First-principles data

r2SCAN+rVV10 with HSE06 band edges predicts that calcium on the hafnium site in 1T-HfS2 (under the most favourable growth conditions for the dopant, Δμ_Ca = -4.8 eV and Δμ_Hf = -5.1 eV relative to the elemental phases) (remark: not checked against measurements) has a charge-state -2 formation energy (EF at the VB maximum) of 3.62 eV and a formation energy with the Fermi level at midgap of 1.76 eV.
r2SCAN with HSE06 band edges gives silicon on the aluminum site in ordered In0.25Al0.75P in P-43m (chemically ordered alloy, growth conditions giving the lowest formation energy, Δμ(Si) = 0 eV, Δμ(Al) = -1.13 eV with respect to elemental Si and Al) (remark: not checked against measurements) a charge-state +1 formation energy (EF at the VB maximum) of -1.11 eV, a charge-state -1 formation energy (EF at the VB maximum) of 3.88 eV and a formation energy with the Fermi level at midgap of 0.09 eV.
r2SCAN with HSE06 band edges predicts that palladium on the gallium site in GaP (under the most favourable growth conditions for the dopant, Δμ_Pd = -0.68 eV and Δμ_Ga = -0.64 eV relative to the elemental phases) (remark: not checked against measurements) has a charge-state 0 formation energy (EF at the VB maximum) of 2.21 eV, a charge-state -1 formation energy (EF at the VB maximum) of 3.00 eV, a charge-state -2 formation energy (EF at the VB maximum) of 4.53 eV, a charge-state -3 formation energy (EF at the VB maximum) of 6.66 eV and a formation energy with the Fermi level at midgap of 1.87 eV.
r2SCAN with HSE06 band edges gives an interstitial nickel atom in zircon-type ZrSiO4 (at the chemical-potential limit giving the lowest formation energy, Δμ(Ni) = 0 eV (elemental reference)) (remark: a lower state may be missing; an unsure finite-size correction; not checked against measurements) a charge-state +3 formation energy (EF at the VB maximum) of -4.41 eV.
r2SCAN+rVV10 with HSE06 band edges gives bismuth on the arsenic site in ordered AlSb0.5As0.5 in P-4m2 (chemically ordered alloy, growth conditions giving the lowest formation energy, Δμ(Bi) = 0 eV, Δμ(As) = -1.22 eV with respect to elemental Bi and As) (remark: the defect may not keep this charge in a larger cell; not checked against measurements) a charge-state +2 formation energy (EF at the VB maximum) of 0.95 eV and a charge-state +1 formation energy (EF at the VB maximum) of 0.37 eV.